First-principles data

Crystal; Symmetry; System; Functional; Remark; Result
HfTi2NbN4; P2/m; at 12 GPa; PW91; -; DOS within ~0.2 eV of E_F 0.409 states/eV per atom
HfZrNbS6; P3m1, no. 156; +3.6% [1-100]/[11-20] shear strain; PBE+D3(BJ); -; "DOS within ~0.2 eV of E_F 0.291 states/eV per atom; E_strain 4.911 meV/atom; stress in shear 2.142 GPa"
AgIn; C2/m, no. 12; -; r²SCAN; -; "DOS within ~0.2 eV of E_F 0.305 states/eV per atom; avg. Fermi velocity v_F 12.68 10⁵ m/s"
Pt2SSe3; Cm; -; TPSS; -; DOS within ~0.2 eV of E_F 0.183 states/eV per atom
CeCo2Ge2; I4/mmm, no. 139; -; GGA-PBEsol; doubtful; "DOS within ~0.2 eV of E_F 1.487 states/eV per atom; spin polarization near the Fermi level 28.23 %"
Nb4C2PS; P-6m2, no. 187; (0001) biaxial strain, ε_∥ = +2.4%, ε_⊥ = 0; SCAN; -; DOS within ~0.2 eV of E_F 0.381 states/eV per atom
Cd3S2Te; P-3m1, no. 164; -; LDA; -; DOS within ~0.2 eV of E_F 0.190 states/eV per atom
ordered Ta0.25Nb0.75N; P3m1, no. 156; -; GGA-PBEsol; -; DOS within ~0.2 eV of E_F 0.279 states/eV per atom